Simulation summary

Q: What does a collision-limit estimate on ωB97M(2)//PBE0-D3(BJ) give for the gas-phase reaction TiF3Cl → TiF3 + Cl (remark: not checked against measurements)?
A: The log10 of the upper limit to the high-pressure-limit rate constant (s⁻¹) at 200 °C is -26.4, the log10 of the upper limit to the high-pressure-limit rate constant (s⁻¹) at 300 °C is -18.9 and the log10 of the upper limit to the high-pressure-limit rate constant (s⁻¹) at 400 °C is -13.6.

Task: estimate the r2SCAN+rVV10 result for a vacuum-separated Hf0.5Zr0.5O2 (101) slab containing 4 cation planes and constructed from the non-centrosymmetric orthorhombic structure (space group Pca2_1) (P ∥ c, alt. Hf/Zr planes, F⁻ ads. on (+) face, O swapped for F on (−) face, 1 each per 37 Å²) (remark: not checked against measurements; the k-mesh can miss a band edge).
Answer: electron affinity χ of the positively poled surface, referenced to the bulk conduction band minimum 2.71 eV and electron affinity E_vac − EC (bulk EC, surface with negative bound polarization charge) 3.64 eV

Task: estimate the HSE06 on r2SCAN geometries result for a Ga atom (bonded to 4 O; 2.40 Å from the defect) at an O vacancy (charge +2; the missing O was bonded to 2 In and 1 Ga; nearest metals In at 2.1 Å, Ga at 2.4 Å, In at 2.8 Å, In at 3.1 Å and In at 3.5 Å) in amorphous ternary oxide containing indium and gallium in a mole ratio of 3 to 1 (remark: such values missed their lab check; a learned potential made the glass; includes a lasting rearrangement of the glass).
Answer: ⁷¹Ga QCC (C_Q) 18.6 MHz

Q: What does LAK on r2SCAN geometries give for an O atom (of a hydroxyl; neighbours In at 2.24 Å (which has 6 O), In at 2.25 Å (6 O), In at 2.26 Å (5 O); H at 0.976 Å; 0.98 Å from the defect) at interstitial H (charge -1; as a hydroxyl; nearest metals In at 2.7 Å, In at 2.8 Å, In at 2.8 Å, Ga at 2.8 Å and Ga at 2.9 Å) in low-density non-crystalline InGaZnO4 (mass density 4.75 g/cm³) (remark: such values missed their lab check; a learned potential made the glass; it may ionize in a larger cell; metals trap two of the electrons, and in HSE06 such forms are almost never as stable as charge +1; includes a lasting rearrangement of the glass)?
A: The NQCC C_Q for ¹⁷O is -5.84 MHz and the quadrupolar asymmetry is 0.38.